Fe3Mn in P-6m2 by WC -> average DOS within approximately ±0.2 eV of the Fermi level 1.190 states/eV per atom, Fermi-surface average of vF 3.213 10⁵ m/s
InPd5Zr4 in P4/mmm, +2% [110] uniaxial strain by GGA-PBEsol -> average DOS within approximately ±0.2 eV of the Fermi level 0.899 states/eV per atom, strain energy per atom 1.612 meV per atom, tension-positive uniaxial stress 1.583 GPa
CuPt7 in Fm-3m, at 10 gigapascals by GGA-PBEsol -> average DOS within approximately ±0.2 eV of the Fermi level 1.105 states/eV per atom
Ir2Ta in Fd-3m by revTPSS -> average DOS within approximately ±0.2 eV of the Fermi level 1.180 states/eV per atom
Zr2WSe3Te3 in Cm, at 4 gigapascals by optB88-vdW -> average DOS within approximately ±0.2 eV of the Fermi level 0.498 states/eV per atom
Mo2W3Nb4 in P-3m1 by LDA (VWN) -> average DOS within approximately ±0.2 eV of the Fermi level 0.560 states/eV per atom
Sr4Ni3P in Pmm2 by HISS+SOC -> average DOS within approximately ±0.2 eV of the Fermi level 0.377 states/eV per atom
Sn3S2Te4 in P3m1, constrained to the Zr3S2Te4 lattice by vdW-DF-C09 -> average DOS within approximately ±0.2 eV of the Fermi level 0.373 states/eV per atom
GaB2NSb2 in P3m1 by HISS -> average DOS within approximately ±0.2 eV of the Fermi level 0.043 states/eV per atom, Hill shear modulus 88.74 GPa, modulus of elasticity (Hill average) 214.0 GPa, C11 250.7 GPa, C12 61.21 GPa, C13 41.56 GPa
GeSi2 in P6222 by GGA-PBEsol -> average DOS within approximately ±0.2 eV of the Fermi level 0.372 states/eV per atom
Ga3Co4Ge in R3 by WC -> average DOS within approximately ±0.2 eV of the Fermi level 0.873 states/eV per atom, spin polarization around the Fermi energy -19.76 %, largest single-site spin moment (m_max) 0.559 Bohr magnetons
Au5Li in P2/m, constrained to the CuAu5 lattice by GGA-PBEsol -> average DOS within approximately ±0.2 eV of the Fermi level 0.262 states/eV per atom
Co3PdSiGe3 in Cm, biaxially strained by -2.4% in the (100) plane by r²SCAN+rVV10 -> average DOS within approximately ±0.2 eV of the Fermi level 0.456 states/eV per atom, strain energy per atom 10.65 meV per atom, average in-plane stress (tensile positive) -5.631 GPa
Ni2PdIn2 in P3m1, on the lattice of Ni2CuIn2 by HSE -> average DOS within approximately ±0.2 eV of the Fermi level 0.373 states/eV per atom, Hill shear modulus 41.65 GPa, modulus of elasticity (Hill average) 113.5 GPa, C11 189.6 GPa, C12 119.1 GPa, C13 85.75 GPa
In2NBi in P3m1 by GGA-PBEsol (remark: doubtful: it relaxed to a cell whose proportions differ from the given one's by over 8%) -> average DOS within approximately ±0.2 eV of the Fermi level 0.433 states/eV per atom
OsNa3S4 in I4/mmm by GGA-PBEsol -> average DOS within approximately ±0.2 eV of the Fermi level 0.569 states/eV per atom
Co2Pt2Rh3 in R3m, on the lattice of Co2Pt2Cu3 by r²SCAN -> average DOS within approximately ±0.2 eV of the Fermi level 1.128 states/eV per atom, spin polarization around the Fermi energy -11.69 %, largest single-site spin moment (m_max) 2.050 Bohr magnetons
Tl2Sc2As2O in I4/mmm, on the lattice of K2Sc2As2O by rev-vdW-DF2 -> average DOS within approximately ±0.2 eV of the Fermi level 0.172 states/eV per atom
CaNiN in P4/mmm, +1.6% uniaxial strain along [001], other dimensions held by r²SCAN -> average DOS within approximately ±0.2 eV of the Fermi level 0.515 states/eV per atom, Fermi-surface average of vF 4.476 10⁵ m/s, strain energy per atom 5.639 meV per atom, tension-positive uniaxial stress 7.556 GPa
NiSi in Pmmn, under +3.38% shear between [001] and [010] by optPBE-vdW -> average DOS within approximately ±0.2 eV of the Fermi level 0.310 states/eV per atom, Fermi-surface average of vF 5.694 10⁵ m/s, strain energy per atom 4.537 meV per atom, shear stress σs 3.612 GPa
Re3Si in Pm-3n by WC -> average DOS within approximately ±0.2 eV of the Fermi level 0.939 states/eV per atom
Sn4RhIr in P4/mmm by SCAN -> average DOS within approximately ±0.2 eV of the Fermi level 0.362 states/eV per atom
antiperovskite Co3FeN, +2.4% strain along [110], no Poisson relaxation by GGA-PBEsol -> average DOS within approximately ±0.2 eV of the Fermi level 0.814 states/eV per atom, spin polarization around the Fermi energy -69.47 %, largest single-site spin moment (m_max) 3.052 Bohr magnetons, MAE per atom (> 0 for easy axis) 0.007 meV per atom, MCA energy density (+ easy axis, − easy plane) 0.116 MJ/m³, local orbital moment on the most magnetic species 0.080 Bohr magnetons
TiFe4Si3 in P4/mmm, biaxially strained by -2% in the (001) plane by AM05 -> average DOS within approximately ±0.2 eV of the Fermi level 0.244 states/eV per atom